W-doped InGaZnO₄ (R3m, 6.25% of In sites, 7.7×10²⁰ cm⁻³), crystal with Ga and Zn in separate layers, periodic array of neutral dopants, at the undoped r2SCAN lattice, site symmetry 3m, no spin-orbit coupling | LAK on r2SCAN geometries (remark: not checked against measurements; its carriers are neither clearly free nor bound) | mean energy of the majority-spin W d level in the conduction band (above the valence band edge): 2.49 eV | bottom of the majority-spin W d level in the conduction band (above the valence band edge): 2.27 eV | top of the majority-spin W d level in the conduction band (above the valence band edge): 2.59 eV | filling of the majority-spin W d level in the conduction band: 85 % | share on W of the majority-spin W d level in the conduction band: 72 %
InGaZnO₄ in the R3m structure with 25% W occupancy of the In positions (dopant density 3.1×10²¹ cm⁻³), gallium and zinc occupying different crystal layers, neutral dopant superlattice, r2SCAN cell parameters of the undoped host, SOC excluded | DFT (r2SCAN) (remark: not checked against measurements; dopant states pin the Fermi level, so the carrier count is an estimate) | mean energy of the majority-spin W d level in the conduction band (above the valence band edge): 2.55 eV | bottom of the majority-spin W d level in the conduction band (above the valence band edge): 2.04 eV | top of the majority-spin W d level in the conduction band (above the valence band edge): 2.84 eV | filling of the majority-spin W d level in the conduction band: 93 % | share on W of the majority-spin W d level in the conduction band: 75 %